Computed values

[r2SCAN] Heusler CeCu2In: calculated band gap = 0.00 eV; vs measured: band gap 0 eV (cubic Heusler type, a metal, no gap)